DFT results

- (10-10)-oriented hexagonal NiIn6Bi2 surface (P-62m), 13.8 Å thick film: r2SCAN+rVV10 density of states within about 0.2 eV of the Fermi level 0.445 states/eV per atom
- Rh5Ni4 (I4/mmm), (101) surface, 6.6 Å film: r²SCAN surface energy 2.37 J/m²
- hexagonal Ta6NiGe2 (P-62m): LDA (remark: doubtful: it includes the strain energy of another functional's geometry) energy of formation -0.30 eV per atom
- monoclinic Ca2Bi3 (C2/m): r2SCAN+SOC density of states within about 0.2 eV of the Fermi level 0.437 states/eV per atom
- Mg14ZnSi (P-6m2), neutral Mg vacancy (next to 10 Mg, 1 Si and 1 Zn), 32-atom cell, from the pure elements: r²SCAN defect formation energy 0.71 eV
- TaNbP2 (Pc), (010) surface, 9.4 Å film: SCAN+rVV10 (remark: doubtful) work function 4.10 eV
- (1 0 0)-oriented monoclinic Hf5TiN5 surface (C2/m), 4.7 Å thick film: HSEsol calculated band gap 0.00 eV
- rock-salt PbS, Ta(Pb) defect, substituted fraction x = 1/16: PBEsol (remark: doubtful) substitution energy 1.44 eV
- trigonal ordered Mg0.25Zn0.75S0.5Se0.5 (P3m1), Ga(Zn) defect (site 4 of 6), substituted fraction x = 1/18: AM05 calculated widest gap near the Fermi level 1.201 eV, calculated gap between filled and empty levels 0.000 eV
- orthorhombic Au4AgCu2 (Pbam), Cu(Au)^0 defect (11-fold site), 28-atom host supercell: PBEsol density of states within about 0.4 eV of the Fermi level 0.318 states/eV per atom
- (11-20)-oriented rhombohedral V6Mo surface (R-3), 16.7 Å thick film: PBEsol calculated band gap 0.00 eV
- trigonal GeSeTe (P3m1), sheet, 2L: r2SCAN+D3(BJ) cleavage energy 0.36 J/m²
- Hf2AlN MAX phase, N(i)^0 defect, 32-atom host supercell: r2SCAN+SOC density of states within about 0.4 eV of the Fermi level 0.339 states/eV per atom
- orthorhombic Ag3GeS4 (Pmn21): PET-MAD-S 1.6 (machine-learned potential) volume 22.4 Å³ per atom
- trigonal BeTlSbCl6 (P3), sheet, 1 monolayer: rev-vdW-DF2 (remark: doubtful) ionization potential 4.90 eV
- (1 0 0)-oriented tetragonal CaWO4 surface (I41/amd), 11.0 Å thick film: r2SCAN+rVV10 surface energy 0.54 J/m²
- rhombohedral ordered Ta0.5Nb0.5Mo6 (R-3): PET-OMat-S (machine-learned potential) energy of formation -0.05 eV per atom
- Cs2WClBr5 (I4mm), neutral W-on-Br antisite (site 1 of 2), 36-atom cell, from the pure elements: PET-MAD-S 1.6 (machine-learned potential) defect formation energy 6.55 eV
- hexagonal RbMo3S3 (P63/m), Cs(Rb) defect, substituted fraction x = 1/4: WC calculated gap between filled and empty levels 0.000 eV
- monoclinic Mo3VTeSSe6 (Pm): r2SCAN-L (remark: doubtful: it includes the strain energy of another functional's geometry) energy of mixing from Mo3VS2Se6 and Mo3VTe2Se6 in the Pm structure -8.376 meV/atom
- monoclinic BaCuSn (C2/m): PBEsol lattice constant a 13.06 Å, lattice constant b 4.373 Å, lattice constant c 6.067 Å, density 6.242 g/cm³, mean distance to the nearest neighbour 2.756 Å, β of the conventional cell 101.0 °
- tetragonal MgPd2Cu (P4/mmm): PBEsol density of states within about 0.4 eV of the Fermi level 0.265 states/eV per atom
- orthorhombic Au3Ag (Cmmm), Va(Au)^0 defect (next to 4 Ag and 8 Au), Au-rich case, periodic cell with 32 atoms: MACE-MPA-0 (machine-learned potential) defect formation energy 0.63 eV
- K3Rb5Pd4S4Se4 (P1): r²SCAN (remark: doubtful) mean electron mass 0.69 electron masses
- orthorhombic NaLaC2O6 (Pmc21), Si(C) defect (site 1 of 2), substituted fraction x = 1/8: HSE06 (remark: doubtful: the cell isn't fully relaxed) calculated widest gap near the Fermi level 6.415 eV, calculated gap between filled and empty levels 6.415 eV
- tetragonal Pd5AuCu2 (I4/mmm), Va(Au)^0 defect, 32-atom host supercell: HSE06 density of states within about 0.4 eV of the Fermi level 0.535 states/eV per atom
- orthorhombic CuGeO3: LDA (remark: not the ground state; doubtful: the moment doesn't fit the electron count, so bands are partly filled on this k-mesh) largest spin moment on one atom 0.173 μB
- (0001)-oriented rhombohedral CuAl4 surface (R-3m), 11.1 Å thick film: HSE06 (remark: doubtful: it includes the strain energy of another functional's geometry) surface energy 0.76 J/m²
- orthorhombic FeAl6 (Cmcm), Cd(Al) defect (site 1 of 3), substituted fraction x = 1/24: r²SCAN lattice constant a 7.412 Å, lattice constant b 6.367 Å, lattice constant c 8.842 Å, mean distance from the doped site to its 11 nearest neighbours 2.790 Å, change in volume per atom 1.617 %
- trigonal CoNi4Cu3 (P3m1): HSE06 calculated band gap 0.00 eV
- triclinic HgZn2SSe2 (P1): HSE06 calculated band gap 1.44 eV
- (0 1 0)-oriented orthorhombic CaZrO3 surface (Cmcm), 10.3 Å thick film: HSE06 surface energy 1.59 J/m²